Computed values

Compound; Symmetry; Case; Method; Result
ordered Hg0.25Zn0.75S0.25Se0.75; #1; neutral Hg-on-Zn antisite (next to 2 S and 2 Se), supercell size: 32 atoms, reference: pure elements; DFT-PBEsol; formation energy 1.14 eV
geikielite (MgTiO3); -; substitutional Lu on the Mg site, 1 out of 8; DFT-r2SCAN; "lattice constant a 5.093 Å; lattice constant c 13.98 Å; mean distance from the doped site to its 6 nearest neighbours 2.195 Å; change in volume per atom 2.304 %"
CdHg2Se2Te; #8; substitutional Sb on the Te site, 1 out of 6; DFT-HSE06; "theoretical widest gap near the Fermi level 0.324 eV; theoretical gap between filled and empty levels 0.000 eV"
Nb-Cr-Ru compound Nb2CrRu; #123; (110) surface plane, thickness t = 6.6 Å; PBEsol+DMFT; "largest lasting moment of a d shell in the paramagnet 2.079 μB; largest instantaneous moment of a d shell 2.822 μB"